First-principles data

When a Ga atom (bonded to 4 O; 2.97 Å from the defect) at interstitial H (charge -1; as a hydroxyl; nearest metals Zn at 2.4 Å, Zn at 2.5 Å, Ga at 2.5 Å, In at 2.8 Å and Ga at 3.0 Å) in a-In–Ga–Zn–O with cation ratio In:Ga:Zn = 2:1:3 is calculated with HSE06 on r2SCAN geometries (remark: such values missed their lab check; a learned potential made the glass; metals trap two of the electrons, and in HSE06 such forms are almost never as stable as charge +1; includes a lasting rearrangement of the glass), the ⁷¹Ga quadrupole coupling constant (C_Q) is 14.5 MHz. We ran r2SCAN on a Ga atom (bonded to 5 O; 3.83 Å from the defect) at an O vacancy (charge 0; the missing O was bonded to 2 In and 2 Ga; nearest metals In at 2.0 Å, Ga at 2.0 Å, Ga at 2.4 Å, In at 2.9 Å and In at 3.4 Å) in In-Ga-O in the amorphous phase (In:Ga at. ratio 1:1) (remark: such values missed their lab check; a learned potential made the glass) and found that its ⁷¹Ga quadrupole coupling constant (C_Q) is 10.7 MHz and its asymmetry parameter of the nuclear quadrupole interaction is 0.39. When a Ga atom (bonded to 4 O; 2.06 Å from the defect) at an O vacancy (charge +2; the missing O was bonded to 2 Ga and 1 Zn; nearest metals Zn at 1.5 Å, Ga at 2.1 Å, Ga at 2.9 Å, Zn at 3.1 Å and Ga at 3.3 Å) in Ga-Zn-O in the amorphous phase (Ga:Zn at. ratio 1:1) is calculated with LAK on r2SCAN geometries (remark: such values missed their lab check; a learned potential made the glass; includes a lasting rearrangement of the glass), the ⁷¹Ga quadrupole coupling constant (C_Q) is 15.0 MHz. When a Ga atom (bonded to 4 O; 3.55 Å from the defect) at an O vacancy holding one H (charge +1; as H on metal; the missing O was bonded to 2 Ga and 1 Zn; nearest metals Ga at 1.7 Å, Zn at 2.2 Å, Ga at 2.2 Å, Zn at 2.8 Å and Ga at 3.2 Å) in a-In–Ga–Zn–O with cation ratio In:Ga:Zn = 2:3:1 is calculated with HSE06 on r2SCAN geometries (remark: such values missed their lab check; a learned potential made the glass; includes a lasting rearrangement of the glass), the ⁷¹Ga quadrupole coupling constant (C_Q) is 19.1 MHz. We ran HSE06 on r2SCAN geometries on a Ga atom (with a share of the trapped electrons; neighbours O at 1.94, 1.94 and 2.23 Å; H at 1.76 Å; nearest metal Ga at 2.50 Å; 1.74 Å from the defect) at an O vacancy with one H 3.0 Å away (charge -1; as H on metal; the missing O was bonded to 2 Ga and 2 Zn; the metals nearest to the vacant site are Ga at 1.1 Å, Ga at 1.7 Å, Zn at 2.5 Å, Ga at 3.2 Å and Zn at 3.4 Å) in Ga-Zn-O in the amorphous phase (Ga:Zn at. ratio 2:1) (remark: such values missed their lab check; a learned potential made the glass; metals trap two of the electrons; includes a lasting rearrangement of the glass; the sign means little, as η is near 1) and found that its ⁷¹Ga quadrupole coupling constant (C_Q) is -18.3 MHz and its asymmetry parameter of the nuclear quadrupole interaction is 0.90. When a Ga atom (bonded to 4 O; to 5 O without the defect; 2.97 Å from the defect) at interstitial H (charge -1; as a hydroxyl; nearest metals Ga at 2.4 Å, Zn at 2.5 Å, Zn at 2.5 Å, Ga at 2.6 Å and Ga at 2.7 Å) in Ga-Zn-O in the amorphous phase (Ga:Zn at. ratio 5:1) is calculated with LAK on r2SCAN geometries (remark: such values missed their lab check; a learned potential made the glass; metals trap two of the electrons; includes a lasting rearrangement of the glass), the ⁷¹Ga quadrupole coupling constant (C_Q) is 29.3 MHz. When a Ga atom (bonded to 5 O; 2.42 Å from the defect) at an O vacancy (charge +2; the missing O was bonded to 3 Ga; nearest metals Ga at 1.8 Å, Ga at 2.1 Å, Ga at 2.4 Å, Ga at 2.8 Å and Ga at 3.3 Å) in Ga$_2$O$_3$ (amorphous) is calculated with LAK on r2SCAN geometries (remark: such values missed their lab check; a learned potential made the glass; the structure isn't a minimum in HSE06; includes a lasting rearrangement of the glass), the ⁷¹Ga quadrupole coupling constant (C_Q) is 19.7 MHz. When a Ga atom (bonded to 5 O; 3.59 Å from the defect) at interstitial H (charge -1; as H on metal; nearest metals Ga at 1.6 Å, In at 2.3 Å, Ga at 3.0 Å, In at 3.1 Å and Ga at 3.2 Å) in In-Ga-O in the amorphous phase (In:Ga at. ratio 1:5) is calculated with r2SCAN (remark: such values missed their lab check; a learned potential made the glass; usually not the lowest form at this charge), the ⁷¹Ga quadrupole coupling constant (C_Q) is -12.9 MHz and the asymmetry parameter of the nuclear quadrupole interaction is 0.60.